| crystal | space group | case | functional | remark | computed Eg (direct) [eV] | experiment |
|---|---|---|---|---|---|---|
| RbSnSe₂F | No. 11 | - | GW (G₀W₀@r²SCAN) | - | 2.297 | - |
| Sn₂CAs₄ | No. 41 | - | HSE06 hybrid DFT | doubtful | 0.808 | - |
| InGa2P3 | C222 | - | MN12-SX | - | 1.776 | - |
| Li₂GeSSe₂ | No. 36 | - | GW (G₀W₀@r²SCAN) | - | 3.713 | - |
| KNaCdTe2 | I-4m2 | on the lattice of KNaHgTe2 | DFT-LDA | - | 0.836 | - |
| ordered Cd₀.₅Hg₀.₅S | No. 160 | at 3 GPa | HISS | - | 1.538 | - |
| NaScSe₂ | No. 164 | - | r2SCAN meta-GGA | - | 2.301 | - |
| Zn2GeO4 | I-42m | on the lattice of Zn2SiO4 | rSCAN | - | 2.778 | unstrained Zn2GeO4 (willemite, R-3): band gap = 4.6 eV |